{"formula": "amorphous Ga-Zn-O with Ga:Zn = 1:1", "case": "O atom (bonded to 2 Ga and 1 Zn; 3.69 Å from the defect) at interstitial H (charge -1; as H on metal; nearest metals Zn at 1.6 Å, Zn at 1.8 Å, Ga at 2.8 Å, Zn at 2.9 Å and Zn at 2.9 Å)", "xc": "r²SCAN", "remark": "not checked against measurements; a learned potential made the glass; usually not the lowest form at this charge; without the cell's charged background, about 0.2 eV higher per unit of positive charge; with the core hole its sign may differ", "O 1s binding energy shift in the initial-state approximation, relative to the O mean in the pristine film [eV]": 0.14, "O 1s BE shift (initial state only, same atom, defective minus pristine) [eV]": -0.07}
{"formula": "amorphous 1:4:1 indium-gallium-zinc oxide", "case": "O atom (bonded to 3 Ga and 1 Zn; 3.22 Å from the defect) at an O vacancy (charge +2; the missing O was bonded to 1 In, 2 Ga and 1 Zn; nearest metals Ga at 1.9 Å, Zn at 2.2 Å, In at 2.3 Å, Ga at 2.4 Å and Ga at 3.5 Å)", "xc": "r²SCAN", "remark": "not checked against measurements; a learned potential made the glass; includes a lasting rearrangement of the glass; without the cell's charged background, about 0.2 eV higher per unit of positive charge; with the core hole its sign may differ", "O 1s binding energy shift in the initial-state approximation, relative to the O mean in the pristine film [eV]": 0.04, "O 1s BE shift (initial state only, same atom, defective minus pristine) [eV]": 0.19}
{"formula": "amorphous Ga-Zn-O with Ga:Zn = 5:1", "case": "O atom (bonded to 2 Ga and 1 Zn; 2.69 Å from the defect) at an O vacancy holding one H (charge -1; as H on metal; the missing O was bonded to 2 Ga and 1 Zn; nearest metals Ga at 1.6 Å, Ga at 1.6 Å, Zn at 2.3 Å, Ga at 2.9 Å and Ga at 3.1 Å)", "xc": "r²SCAN", "remark": "not checked against measurements; a learned potential made the glass; metals trap two of the electrons; without the cell's charged background, about 0.2 eV higher per unit of positive charge; with the core hole its sign may differ", "O 1s binding energy shift in the initial-state approximation, relative to the O mean in the pristine film [eV]": -0.38, "O 1s BE shift (initial state only, same atom, defective minus pristine) [eV]": -0.27}
{"formula": "amorphous Ga-Zn-O with Ga:Zn = 2:1", "case": "O atom (bonded to 1 Ga and 2 Zn; 3.36 Å from the defect) at interstitial H (charge -1; as H on metal; nearest metals Ga at 1.6 Å, Ga at 2.7 Å, Zn at 2.8 Å, Zn at 3.0 Å and Ga at 3.0 Å)", "xc": "r²SCAN", "remark": "not checked against measurements; a learned potential made the glass; usually not the lowest form at this charge; includes a lasting rearrangement of the glass; without the cell's charged background, about 0.2 eV higher per unit of positive charge; with the core hole its sign may differ", "O 1s binding energy shift in the initial-state approximation, relative to the O mean in the pristine film [eV]": -0.78, "O 1s BE shift (initial state only, same atom, defective minus pristine) [eV]": -0.53}
{"formula": "amorphous InGaZnO4 generated with a cooling rate of 3 K/ps", "case": "O atom (bonded to 2 Ga and 1 Zn; 2.97 Å from the defect) at an O vacancy with one H 3.4 Å away (charge -1; as H on metal; the missing O was bonded to 2 Ga and 2 Zn; the metals nearest to the vacant site are Zn at 1.3 Å, Zn at 1.6 Å, Ga at 2.3 Å, In at 2.8 Å and Ga at 3.2 Å)", "xc": "r²SCAN", "remark": "not checked against measurements; a learned potential made the glass; it may ionize in a larger cell; metals trap two of the electrons, and in HSE06 such forms are almost never as stable as charge +1; without the cell's charged background, about 0.2 eV higher per unit of positive charge; with the core hole its sign may differ", "O 1s binding energy shift in the initial-state approximation, relative to the O mean in the pristine film [eV]": -0.20, "O 1s BE shift (initial state only, same atom, defective minus pristine) [eV]": -0.30}
{"formula": "amorphous In-Ga oxide (In:Ga = 1:1)", "case": "O atom (bonded to 1 In and 2 Ga; 3.01 Å from the defect) at an O vacancy (charge 0; the missing O was bonded to 3 Ga; nearest metals Ga at 1.5 Å, Ga at 1.6 Å, Ga at 2.4 Å, In at 3.4 Å and Ga at 3.4 Å)", "xc": "r²SCAN", "remark": "not checked against measurements; a learned potential made the glass; with the core hole its sign may differ", "O 1s binding energy shift in the initial-state approximation, relative to the O mean in the pristine film [eV]": 0.30, "O 1s BE shift (initial state only, same atom, defective minus pristine) [eV]": -0.20}
{"formula": "amorphous In-Ga oxide (In:Ga = 2:1)", "case": "O atom (bonded to 4 In; 3.07 Å from the defect) at an O vacancy holding one H (charge -1; as H on metal; the missing O was bonded to 2 In and 1 Ga; nearest metals In at 1.6 Å, Ga at 1.8 Å, In at 2.2 Å, In at 3.5 Å and In at 3.5 Å)", "xc": "r²SCAN", "remark": "not checked against measurements; a learned potential made the glass; it may ionize in a larger cell; metals trap two of the electrons, and in HSE06 such forms are almost never as stable as charge +1; without the cell's charged background, about 0.2 eV higher per unit of positive charge; with the core hole its sign may differ", "O 1s binding energy shift in the initial-state approximation, relative to the O mean in the pristine film [eV]": 0.10, "O 1s BE shift (initial state only, same atom, defective minus pristine) [eV]": 0.08}
{"formula": "amorphous In-Ga-O with In:Ga = 1:2", "case": "O atom (bonded to 1 In and 2 Ga; 2.69 Å from the defect) at interstitial H (charge -1; as H on metal; nearest metals In at 1.8 Å, Ga at 1.9 Å, Ga at 2.6 Å, In at 2.7 Å and Ga at 3.2 Å)", "xc": "r²SCAN", "remark": "not checked against measurements; a learned potential made the glass; usually not the lowest form at this charge; without the cell's charged background, about 0.2 eV higher per unit of positive charge; with the core hole its sign may differ", "O 1s binding energy shift in the initial-state approximation, relative to the O mean in the pristine film [eV]": -0.14, "O 1s BE shift (initial state only, same atom, defective minus pristine) [eV]": -0.47}
{"formula": "amorphous In-Ga-Zn oxide (In:Ga:Zn = 3:2:1)", "case": "O atom (bonded to 3 In and 1 Zn; 3.98 Å from the defect) at interstitial H (charge +1; as a hydroxyl; nearest metals Ga at 2.5 Å, In at 2.6 Å, In at 2.8 Å, In at 3.1 Å and In at 3.3 Å)", "xc": "r²SCAN", "remark": "not checked against measurements; a learned potential made the glass; without the cell's charged background, about 0.2 eV higher per unit of positive charge; with the core hole its sign may differ", "O 1s binding energy shift in the initial-state approximation, relative to the O mean in the pristine film [eV]": 0.43, "O 1s BE shift (initial state only, same atom, defective minus pristine) [eV]": 0.03}